Simulation summary

Ir(CH3NC(CH3)NCH2)(CO)2(ads) on Ir(111) was studied in rev-vdW-DF2, where its Bader net charge Q_ads equals -0.45 e, its adsorption-induced work function shift Δφ for a surface area of 1.61 nm² per adsorbate equals -0.70 eV and its highest harmonic wavenumber of the adsorbate equals 3071 cm⁻¹.